* cinnabar CdTe in P3121: r²SCAN0 theoretical largest energy gap near the Fermi level 1.870 eV, theoretical HOMO-LUMO gap 1.870 eV [measured: CdTe (cubic, F-43m): band gap 1.45 eV]
* cubic Ba₂ScBiO₆ (barium scandium bismuth oxide) in Fm3̄m, Sn_Bi center, 1/4 substitution: DFT-PBEsol theoretical largest energy gap near the Fermi level 1.843 eV, theoretical HOMO-LUMO gap 0.000 eV